Calculated properties

When BaPbF2Cl2 in R-3m is calculated with PBE, the average volume per atom is 26.9 Å3/atom.

We ran PET-OMAD-S (machine-learned potential) on SnGe in Pmna (ε_biax = -0.5% in the (001) plane) and found that its energy relative to the unstrained structure is 0.293 meV per atom and its mean in-plane normal stress in the tension-positive convention is -0.328 GPa.

We ran PBE on SrPtZn in Ima2 (ε_biax = +1.6% in the (001) plane) and found that its length of lattice vector a is 4.779 Å, its b lattice parameter is 8.011 Å, its unit-cell parameter c is 7.248 Å, its mass per unit volume is 8.332 g/cc, its average distance from each atom to its closest neighbor is 2.777 Å and its shortest center-to-vertex distance in the Zn coordination polyhedron is 2.582 Å.

When WNb3 in P4/mmm (-0.8% biaxial strain in the (100) plane) is calculated with PBE, the electronic density of states near the Fermi level (within about 0.2 eV) is 1.071 states/eV per atom.